Formula & System & Method & Remark & Result \\
\hline
clean molybdenum (110) surface & reaction [C4H10O3P]* + Mo(PhEt)2 → [C4H10O3P]Mo(PhEt)* + PhEt (Mo(PhEt)2 = bis(ethylbenzene)molybdenum) at a full inhibitor layer of butylphosphonic acid (bound by BuPO3H2 → PC4H10O3* + ½ H2; 5.9 per nm²), less one molecule per cell,, 1.54 nm² cell, gas at 10 Pa & transition-state theory on optB88-vdW//r²SCAN+rVV10 & not checked against measurements; from a constrained structure, not a true saddle; its electronic state is in doubt; the final products' energy is unknown; the reference layer relaxed to a lower form; with estimated vibrations & log10 of the net rate per site in s⁻¹, ignoring competing reactions (150 °C) -53.6; log10 of the net rate per site in s⁻¹, ignoring competing reactions (250 °C) -43.8; log10 of the net rate per site in s⁻¹, ignoring competing reactions (350 °C) -37.1 \\
non-crystalline HfO$_{2}$ with 6.7 surface OH groups per square nanometer & reaction O-H* + HfCp2Me2 → O-Hf(C5H5)2Me* + CH4 (HfCp2Me2 = bis(cyclopentadienyl)dimethylhafnium) at a full inhibitor layer of (dimethylamino)trimethylsilane (bound by SiMe3(NMe2) + H* → SiC3H9* + C2H7N; 2.5 per nm²), 1.19 nm² cell, gas at 10 Pa & transition-state theory on optB88-vdW//r²SCAN+rVV10 & not checked against measurements; one patch of a glass that a learned potential made; with estimated vibrations & log10 of the net rate per site in s⁻¹, ignoring competing reactions (150 °C) -16.2; log10 of the net rate per site in s⁻¹, ignoring competing reactions (250 °C) -13.6; log10 of the net rate per site in s⁻¹, ignoring competing reactions (350 °C) -11.8 \\
non-crystalline SiO$_{2}$ with 4.1 surface OH groups per square nanometer & reaction Ru(tmm)(CO)3 → Ru(tmm)(CO)2* + CO (Ru(tmm)(CO)3 = tricarbonyl(trimethylenemethane)ruthenium) at a full inhibitor layer of pivalic acid (bound by tBuCOOH + OH* → C5H9O2* + H2O; 2.8 per nm²), 1.45 nm² cell, gas at 10 Pa & transition-state theory on optB88-vdW//r²SCAN+rVV10 & not checked against measurements; one patch of a glass that a learned potential made; the slab has a lower form; with estimated vibrations & log10 of the net rate per site in s⁻¹, ignoring competing reactions (150 °C) -21.9; log10 of the net rate per site in s⁻¹, ignoring competing reactions (250 °C) -18.0; log10 of the net rate per site in s⁻¹, ignoring competing reactions (350 °C) -15.4 \\
amorphous Al2O3 with 7.2 OH per nm² & reaction O-H* + AlMe2(OiPr) → O-AlMe2* + iPrOH (AlMe2(OiPr) = isopropoxodimethylaluminium) at a full inhibitor layer of bis(dimethylamino)dimethylsilane (bound by SiMe2(NMe2)2 + H* → SiC4H12N* + C2H7N; 1.8 per nm²), 1.11 nm² cell, gas at 10 Pa & transition-state theory on r²SCAN+rVV10 & not checked against measurements; one patch of a glass that a learned potential made; the slab has a lower form; with estimated vibrations & log10 of the net rate per site in s⁻¹, ignoring competing reactions (150 °C) -3.2; log10 of the net rate per site in s⁻¹, ignoring competing reactions (250 °C) 0.2; log10 of the net rate per site in s⁻¹, ignoring competing reactions (350 °C) 1.1 \\
bare W(110) & reaction Mo(NtBu)2(NMe2)2 → Mo(NtBu)(NMe2)2* + NtBu* (Mo(NtBu)2(NMe2)2 = bis(tert-butylimido)bis(dimethylamido)molybdenum) at a full inhibitor layer of ethanol (bound by EtOH → C2H5O* + ½ H2; 6.7 per nm²), 1.48 nm² cell, gas at 10 Pa & transition-state theory on optB88-vdW//r²SCAN+rVV10 & not checked against measurements; a structure isn't fully relaxed; from a constrained structure, not a true saddle; its electronic state is in doubt; the final products' energy is unknown; the inhibitors move aside, over an unknown barrier; with estimated vibrations & log10 of the net rate per site in s⁻¹, ignoring competing reactions (150 °C) -84.6; log10 of the net rate per site in s⁻¹, ignoring competing reactions (250 °C) -69.7; log10 of the net rate per site in s⁻¹, ignoring competing reactions (350 °C) -59.5 \\
clean ruthenium (0001) surface & reaction Si(OH)(OtBu)3 → Si(OH)(OtBu)2* + OtBu* (Si(OH)(OtBu)3 = tris(tert-butoxy)(hydroxy)silane), 1.01 nm² cell, gas at 10 Pa & transition-state theory on optB88-vdW//r²SCAN+rVV10 & r2SCAN+rVV10 missed its lab check on sticking probabilities; crowded by its periodic images; the product can fall back, so it assumes a further step that takes 1 s & log10 of the net rate per site in s⁻¹, ignoring competing reactions (150 °C) 3.3; log10 of the net rate per site in s⁻¹, ignoring competing reactions (250 °C) 3.5; log10 of the net rate per site in s⁻¹, ignoring competing reactions (350 °C) 2.0; log10 of the net rate per site in s⁻¹, ignoring competing reactions (450 °C) -0.4 \\
clean copper (111) surface & reaction HfCp(NMe2)3 → C11H22HfN3* + H* (by C-H scission; HfCp(NMe2)3 = (cyclopentadienyl)tris(dimethylamido)hafnium) at a full inhibitor layer of hexafluoroacetylacetone (enol) (bound by Hhfac → C5HO2F6* + ½ H2; 2.7 per nm²), less one molecule per cell,, 1.48 nm² cell, gas at 10 Pa & transition-state theory on rev-vdW-DF2//r²SCAN+rVV10 & not checked against measurements; a product has no bond to the surface, and might desorb; an unconfirmed saddle; assumes that the H is carried off; the inhibitors move aside, over an unknown barrier; with estimated vibrations & log10 of the net rate per site in s⁻¹, ignoring competing reactions (150 °C) 2.3; log10 of the net rate per site in s⁻¹, ignoring competing reactions (250 °C) 1.3; log10 of the net rate per site in s⁻¹, ignoring competing reactions (350 °C) 0.7 \\
amorphous Si$_{3}$N$_{4}$ surface with 4.3 NH$_{2}$ nm⁻² and 4.3 NH nm⁻² & reaction N-H* + Mo(NtBu)2(NMe2)2 → N-Mo(NtBu)2(NMe2)* + HNMe2 (Mo(NtBu)2(NMe2)2 = bis(tert-butylimido)bis(dimethylamido)molybdenum) at a full inhibitor layer of acetylacetone (enol) (bound by Hacac + NH2* → C5H7O2* + NH3; 3.4 per nm²), 1.16 nm² cell, gas at 10 Pa & transition-state theory on r²SCAN+rVV10 & not checked against measurements; crowded by its periodic images; from a constrained structure, not a true saddle; its edge-sharing tetrahedra may be unusually reactive; one patch of a glass that a learned potential made; the final products' energy is unknown; the slab has a lower form; with estimated vibrations & log10 of the net rate per site in s⁻¹, ignoring competing reactions (150 °C) -82.1; log10 of the net rate per site in s⁻¹, ignoring competing reactions (250 °C) -67.4; log10 of the net rate per site in s⁻¹, ignoring competing reactions (350 °C) -57.4 \\